First-principles data

We ran r²SCAN+rVV10 on an As interstitial (Asᵢ) in 2H-MoSe₂ and found that its distance from the As atom to its nearest neighbour, Se (charge +2) is 2.58 Å and its distance from the As atom to its nearest neighbour, Se (charge -1) is 2.17 Å.